Computed values

Compound  Space group  Case  Method  Remark  Migration barrier along the c axis relative to the lowest metastable state on the path [eV]
Al-Ni compound Al3Ni  Pnma, no. 62  Al vacancy  RPBE  the same calculation in r2SCAN missed its lab check on diffusion in compounds  0.30